Simulation summary

K2PbO3 (Cmc21)
functional: r2SCAN
density ρ: 4.98 g/cm³
energy relative to competing phases: 29 meV/atom
cohesive energy: 3.55 eV atom⁻¹

PuNi3-type Ir3Y
functional: r2SCAN
density ρ: 15.75 g/cm³
energy relative to competing phases: 12 meV/atom
cohesive energy: 7.02 eV atom⁻¹
N(EF): 0.91 per eV per atom

Ti3Ta2B6 (Cmmm)
functional: r2SCAN
density ρ: 8.41 g/cm³
energy relative to competing phases: 2 meV/atom
cohesive energy: 7.07 eV atom⁻¹
N(EF): 0.28 per eV per atom

W2AgYO8 (C2/m)
functional: r2SCAN+rVV10
density ρ: 7.65 g/cm³
energy relative to competing phases: -40 meV/atom
cohesive energy: 6.43 eV atom⁻¹

SnCdAg2Te4 (I-42m)
functional: r2SCAN+rVV10
density ρ: 5.95 g/cm³
energy relative to competing phases: 24 meV/atom
cohesive energy: 2.84 eV atom⁻¹

Co2YB2 (I4/mmm)
functional: r2SCAN
density ρ: 6.46 g/cm³
energy relative to competing phases: -48 meV/atom
cohesive energy: 5.72 eV atom⁻¹
N(EF): 0.30 per eV per atom

SnNb8Ti7C16 (P-1)
functional: r2SCAN
density ρ: 6.61 g/cm³
energy relative to competing phases: 148 meV/atom
cohesive energy: 7.17 eV atom⁻¹
N(EF): 0.31 per eV per atom

orthorhombic BaSi2 (Pnma)
functional: r2SCAN
density ρ: 3.63 g/cm³
energy relative to competing phases: -30 meV/atom
cohesive energy: 4.25 eV atom⁻¹
observed: density 3.68 g/cm³ (orthorhombic BaSi2 type)

NiPdPtGe (Fmmm)
functional: r2SCAN
density ρ: 13.08 g/cm³
energy relative to competing phases: 57 meV/atom
cohesive energy: 4.91 eV atom⁻¹
N(EF): 0.23 per eV per atom

InCuSeS (I212121)
functional: r2SCAN
density ρ: 5.27 g/cm³
energy relative to competing phases: 5 meV/atom
cohesive energy: 3.54 eV atom⁻¹

In5Cu2Zr4 (P2/m)
functional: r2SCAN
density ρ: 7.87 g/cm³
energy relative to competing phases: 34 meV/atom
cohesive energy: 4.20 eV atom⁻¹
N(EF): 0.69 per eV per atom

RuInBa2O6 (P-3m1)
functional: r2SCAN
density ρ: 6.77 g/cm³
energy relative to competing phases: 29 meV/atom
cohesive energy: 5.17 eV atom⁻¹